Task: estimate the r2SCAN result for iridium (Ir) (Fm-3m) (stretched equally in all directions within (110), thickness unconstrained).
Answer: interatomic distance of the Ir-Ir neighbours stretched most by the load at 0% biaxial strain 2.718 Å, interatomic distance of the Ir-Ir neighbours stretched most by the load at 0.8% biaxial strain 2.739 Å, interatomic distance of the Ir-Ir neighbours stretched most by the load at 2% biaxial strain 2.772 Å, interatomic distance of the Ir-Ir neighbours stretched most by the load at 4% biaxial strain 2.826 Å and interatomic distance of the Ir-Ir neighbours stretched most by the load at 6% biaxial strain 2.881 Å